Computed values

Calculations on CaCrP2O7 (P-1) with a learned potential, on slabs that it relaxed and DFT didn't yield a mean surface energy of the equilibrium shape, from slabs that a learned potential relaxed and DFT didn't of 0.73 J/m², a share of the equilibrium shape on its main form of face, from slabs that a learned potential relaxed and DFT didn't of 22 %, a flatness of the equilibrium shape, from slabs that a learned potential relaxed and DFT didn't of 1.39, an elongation of the equilibrium shape, from slabs that a learned potential relaxed and DFT didn't of 1.11 and a sphericity of the equilibrium shape, from slabs that a learned potential relaxed and DFT didn't of 0.88.
Calculations on orthorhombic Ba$_3$MoN$_4$ (Pbca, No. 61) (face: (1 0 2)) with a learned potential, on slabs that it relaxed and DFT didn't yield a mean surface energy of the equilibrium shape, from slabs that a learned potential relaxed and DFT didn't of 0.77 J/m², a share of the equilibrium shape on its main form of face, from slabs that a learned potential relaxed and DFT didn't of 47 %, a flatness of the equilibrium shape, from slabs that a learned potential relaxed and DFT didn't of 1.188, an elongation of the equilibrium shape, from slabs that a learned potential relaxed and DFT didn't of 1.16, a sphericity of the equilibrium shape, from slabs that a learned potential relaxed and DFT didn't of 0.88 and a share of the equilibrium shape on {102}, from slabs that a learned potential relaxed and DFT didn't of 9 %.
With a learned potential, on slabs that it relaxed and DFT didn't, we obtain for Heusler DyAg₂In a mean surface energy of the equilibrium shape, from slabs that a learned potential relaxed and DFT didn't of 1.36 J/m², a share of the equilibrium shape on its main form of face, from slabs that a learned potential relaxed and DFT didn't of 38 %, a flatness of the equilibrium shape, from slabs that a learned potential relaxed and DFT didn't of 1, an elongation of the equilibrium shape, from slabs that a learned potential relaxed and DFT didn't of 1 and a sphericity of the equilibrium shape, from slabs that a learned potential relaxed and DFT didn't of 0.98.
Calculations on monoclinic Ti$_2$Si$_2$O$_7$ (C2/m, No. 12) with a learned potential, on slabs that it relaxed and DFT didn't yield a mean surface energy of the equilibrium shape, from slabs that a learned potential relaxed and DFT didn't of 1.19 J/m², a share of the equilibrium shape on its main form of face, from slabs that a learned potential relaxed and DFT didn't of 48 %, a flatness of the equilibrium shape, from slabs that a learned potential relaxed and DFT didn't of 1.31, an elongation of the equilibrium shape, from slabs that a learned potential relaxed and DFT didn't of 1.19 and a sphericity of the equilibrium shape, from slabs that a learned potential relaxed and DFT didn't of 0.89.
With a learned potential, on slabs that it relaxed and DFT didn't, we obtain for monoclinic FeCo$_4$Ni$_8$ (C2/m, No. 12) a mean surface energy of the equilibrium shape, from slabs that a learned potential relaxed and DFT didn't of 2.60 J/m², a share of the equilibrium shape on its main form of face, from slabs that a learned potential relaxed and DFT didn't of 28 %, a flatness of the equilibrium shape, from slabs that a learned potential relaxed and DFT didn't of 1, an elongation of the equilibrium shape, from slabs that a learned potential relaxed and DFT didn't of 1 and a sphericity of the equilibrium shape, from slabs that a learned potential relaxed and DFT didn't of 0.95.
With a learned potential, on slabs that it relaxed and DFT didn't, we obtain for tetragonal MgHgSi$_2$P$_4$ (I$\bar{4}$, No. 82) a mean surface energy of the equilibrium shape, from slabs that a learned potential relaxed and DFT didn't of 1.01 J/m², a share of the equilibrium shape on its main form of face, from slabs that a learned potential relaxed and DFT didn't of 54 %, a flatness of the equilibrium shape, from slabs that a learned potential relaxed and DFT didn't of 1, an elongation of the equilibrium shape, from slabs that a learned potential relaxed and DFT didn't of 1.02 and a sphericity of the equilibrium shape, from slabs that a learned potential relaxed and DFT didn't of 0.929.
Calculations on triclinic SrSi$_2$O$_5$ (P$\bar{1}$, No. 2) with a learned potential, on slabs that it relaxed and DFT didn't yield a mean surface energy of the equilibrium shape, from slabs that a learned potential relaxed and DFT didn't of 0.98 J/m², a share of the equilibrium shape on its main form of face, from slabs that a learned potential relaxed and DFT didn't of 21 %, a flatness of the equilibrium shape, from slabs that a learned potential relaxed and DFT didn't of 1.19, an elongation of the equilibrium shape, from slabs that a learned potential relaxed and DFT didn't of 1.1 and a sphericity of the equilibrium shape, from slabs that a learned potential relaxed and DFT didn't of 0.898.
With a learned potential, on slabs that it relaxed and DFT didn't, we obtain for orthorhombic C$_2$N$_2$ (dicyanogen) (Pbca, No. 61) a mean surface energy of the equilibrium shape, from slabs that a learned potential relaxed and DFT didn't of 0.10 J/m², a share of the equilibrium shape on its main form of face, from slabs that a learned potential relaxed and DFT didn't of 43 %, a flatness of the equilibrium shape, from slabs that a learned potential relaxed and DFT didn't of 1.18, an elongation of the equilibrium shape, from slabs that a learned potential relaxed and DFT didn't of 1.24 and a sphericity of the equilibrium shape, from slabs that a learned potential relaxed and DFT didn't of 0.93.
With a learned potential, on slabs that it relaxed and DFT didn't, we obtain for monoclinic BaGa$_2$As$_2$ (P2$_1$/c, No. 14) a mean surface energy of the equilibrium shape, from slabs that a learned potential relaxed and DFT didn't of 0.61 J/m², a share of the equilibrium shape on its main form of face, from slabs that a learned potential relaxed and DFT didn't of 56 %, a flatness of the equilibrium shape, from slabs that a learned potential relaxed and DFT didn't of 1.27, an elongation of the equilibrium shape, from slabs that a learned potential relaxed and DFT didn't of 1 and a sphericity of the equilibrium shape, from slabs that a learned potential relaxed and DFT didn't of 0.86.
With a learned potential, on slabs that it relaxed and DFT didn't, we obtain for μ-Nb6Fe7 (R-3m) a mean surface energy of the equilibrium shape, from slabs that a learned potential relaxed and DFT didn't of 3.00 J/m², a share of the equilibrium shape on its main form of face, from slabs that a learned potential relaxed and DFT didn't of 16 %, a flatness of the equilibrium shape, from slabs that a learned potential relaxed and DFT didn't of 1.011, an elongation of the equilibrium shape, from slabs that a learned potential relaxed and DFT didn't of 1 and a sphericity of the equilibrium shape, from slabs that a learned potential relaxed and DFT didn't of 0.99.
With a learned potential, on slabs that it relaxed and DFT didn't, we obtain for trigonal HfZr$_3$C$_2$ (P$\bar{3}$m1, No. 164) a mean surface energy of the equilibrium shape, from slabs that a learned potential relaxed and DFT didn't of 2.15 J/m², a share of the equilibrium shape on its main form of face, from slabs that a learned potential relaxed and DFT didn't of 43 %, a flatness of the equilibrium shape, from slabs that a learned potential relaxed and DFT didn't of 1.284, an elongation of the equilibrium shape, from slabs that a learned potential relaxed and DFT didn't of 1 and a sphericity of the equilibrium shape, from slabs that a learned potential relaxed and DFT didn't of 0.91.
With a learned potential, on slabs that it relaxed and DFT didn't, we obtain for monoclinic Bi$_5$S$_7$ (C2/m, No. 12) a mean surface energy of the equilibrium shape, from slabs that a learned potential relaxed and DFT didn't of 0.39 J/m², a share of the equilibrium shape on its main form of face, from slabs that a learned potential relaxed and DFT didn't of 22 %, a flatness of the equilibrium shape, from slabs that a learned potential relaxed and DFT didn't of 1.226, an elongation of the equilibrium shape, from slabs that a learned potential relaxed and DFT didn't of 1.06 and a sphericity of the equilibrium shape, from slabs that a learned potential relaxed and DFT didn't of 0.94.